Simulation summary

r2SCAN meta-GGA predicts that Nb6FeSn2 [P-62m] has a cell volume per atom of 18.2 Å3/atom. r2SCAN meta-GGA predicts that V12Ge3Sb [Pmmm] has a cell volume per atom of 13.7 Å3/atom. r2SCAN+rVV10 gives Sr6Sb2ON [Fm-3m] a cell volume per atom of 26.8 Å3/atom. r2SCAN+rVV10 predicts that La2LuSe3 [P-3m1] has a cell volume per atom of 25.9 Å3/atom.